Calculated properties

| Crystal | Symmetry | Method | Remark | Result |
|---|---|---|---|---|
| ZrHfGe2Sb2 | No. 99 | r2SCAN | - | room-temperature resistivity 22 μΩ-cm |
| Sc2InGaO6 | No. 164 | SG4 | - | cell volume per atom 12 Å^3/atom |
| TiIrGe | No. 216 | PBEsol | without LO-TO splitting | highest phonon wavenumber at q = 0 (without LO–TO splitting) 236 cm^-1 |
| Sc3In3HfSe8 | No. 166 | PET-OMAD-S+D3(BJ) (machine-learned potential) | without LO-TO splitting | highest phonon wavenumber at q = 0 (without LO–TO splitting) 285 cm^-1 |